DFT results

compound, symmetry, system, theory, result
WMoZn12, R-3m, -3% biaxial strain in the (0001) plane, MACE-MPA-0 (machine-learned potential), volume 16 Å³ per atom
Sb₂V₂P₃Cl₃, "Pmm2, no. 25", at 0.5 GPa, PBEsol, calculated E_g 0.0 eV
AsSbSTe2, -, "sheet, +3% biaxial strain in its plane", PBE+D3(BJ), calculated E_g^dir 0.918 eV
W3MoSe8, P-6m2, on the lattice of W3MoS8, r2SCAN+rVV10, calculated E_g 0.8 eV